Task: estimate the SG4 result for GaAlAsSb (No. 26).
Answer: E_f -0.15 eV atom⁻¹

In the lab, Sr2SiO4 (phase not stated) shows a formation enthalpy of -2304.5 kJ/mol (298 K).
Task: estimate the r2SCAN meta-GGA result for Sr2SiO4 (I4/mmm).
Answer: E_f -3.10 eV atom⁻¹